Computed values

GaInSe2 (P63mc) by PBE+D3(BJ) → mean atomic volume 27 A^3/atom